According to r2SCAN+rVV10, SeO2 in Pbcm has an energy relative to competing phases of 32 meV per atom.